Calculated properties

| Compound | Case | Theory | Remark | ¹⁷O quadrupole coupling constant (C_Q) [MHz] | EFG tensor asymmetry |
|---|---|---|---|---|---|
| low-density non-crystalline InGaZnO4 (mass density 4.75 g/cm³) | O atom (neighbours Ga at 1.82 Å (which has 4 O), In at 2.10 Å (4 O), In at 2.23 Å (5 O); 3.16 Å from the defect) at an O vacancy (charge +2; the missing O was bonded to 1 In and 2 Zn; nearest metals In at 2.3 Å, Zn at 2.5 Å, Zn at 2.8 Å, Ga at 3.2 Å and Ga at 3.4 Å) | LAK on r²SCAN geometries | such values missed their lab check; a learned potential made the glass | 4.19 | 0.30 |